Computed values

tetragonal Ni<sub>2</sub>PtFeCo<sub>2</sub> (space group P4mm, #99)
functional: LDA
density of states N(E) averaged over approximately E<sub>F</sub> ± 0.2 eV: 1.271 states/eV per atom
spin polarization P close to the Fermi level: -70.41 %
maximum spin magnetic moment on a single atom: 2.572 Bohr magnetons

Ir8Ni (space group I4/mmm), +0.75% uniaxial strain along [100]
functional: HSE06
average volume per atom: 13.7 Å³/atom

orthorhombic aluminum orthoniobate (space group P2<sub>1</sub>2<sub>1</sub>2, #18), (100) in-plane biaxial strain of -1%
functional: PBEsol
remark: without LO-TO splitting
ω<sub>max</sub>(Γ): 830 cm-1

hexagonal Bi<sub>2</sub>Tl (space group P6/mmm, #191)
functional: PBEsol+SOC
density of states N(E) averaged over approximately E<sub>F</sub> ± 0.2 eV: 0.471 states/eV per atom
average v<sub>F</sub>: 9.301 10⁵ m/s

orthorhombic ZrSeTe (space group I2<sub>1</sub>2<sub>1</sub>2<sub>1</sub>, #24)
functional: B1WC
absorption edge at α = 10 μm⁻¹: 2.431 eV
R(589 nm): 25.79 %
index of refraction n for 589 nm light: 3.063
extinction coefficient at 589 nm: 0.013
index of refraction n for 193 nm light: 1.283
extinction coefficient at 193 nm: 1.295

monoclinic Tl<sub>3</sub>K<sub>2</sub>RbI<sub>6</sub> (space group C2/m, #12)
functional: HSE06
E<sub>f</sub>: -1.24 eV per atom

scheelite-type YVO4 (space group I41/a), -4.5% uniaxial strain along [001], other dimensions held
functional: PBEsol
remark: doubtful
electron effective mass m*: 3.12 m0

tetragonal Cu<sub>3</sub>NbTi<sub>4</sub> (space group P4/mmm, #123)
functional: MS1
magnetic moment: 0.34 Bohr magnetons per atom

monoclinic Zn<sub>2</sub>CsI<sub>5</sub> (space group C2, #5)
functional: PBEsol
average volume per atom: 40.1 Å³/atom

monoclinic Fe<sub>2</sub>MoTiAs<sub>4</sub> (space group Pm, #6), at the lattice parameters of CrMoFe<sub>2</sub>As<sub>4</sub>
functional: HSE06
density of states N(E) averaged over approximately E<sub>F</sub> ± 0.2 eV: 0.174 states/eV per atom
spin polarization P close to the Fermi level: 22.90 %
maximum spin magnetic moment on a single atom: 3.163 Bohr magnetons

tetragonal arsenious oxide (space group P-42<sub>1</sub>c, #114)
functional: PBEsol
hole eff. mass (directional harmonic avg.): 2.195 m0
G<sub>H</sub>: 12.71 GPa
polycrystalline Young's modulus (Hill): 29.00 GPa
elastic tensor component C<sub>11</sub>: 16.99 GPa
elastic tensor component C<sub>12</sub>: 3.22 GPa
lab value: As2O3 (amorphous): shear modulus = 4.5 GPa, Young's modulus = 11.9 GPa

monoclinic Au<sub>2</sub>PdF<sub>5</sub> (space group C2/m, #12)
functional: r2SCAN+D3(BJ)
remark: doubtful
unit cell dimension b: 10.34 Å
d<sub>min</sub>(Au–first shell): 2.078 Å
distance from gold to the furthest atom in its first coordination sphere: 2.078 Å

orthorhombic CuBaSO (space group Pmmm, #47), +1.5% [001] uniaxial strain
functional: PBEsol+DMFT
theoretical electronic band gap: 0.00 eV

tetragonal ordered Cd<sub>0.8</sub>Hg<sub>0.2</sub>Se (space group I-4, #82)
functional: r2SCAN
average volume per atom: 29.1 Å³/atom

rhombohedral Cu<sub>3</sub>PtRh<sub>3</sub> (space group R3m, #160)
functional: SevenNet-l3i5 (machine-learned potential)
average volume per atom: 13.7 Å³/atom

orthorhombic ordered In<sub>0.6</sub>Al<sub>0.4</sub>P<sub>0.6</sub>Sb<sub>0.4</sub> (space group Imm2, #44)
functional: PET-OMat-S (machine-learned potential)
incompressibility: 54 GPa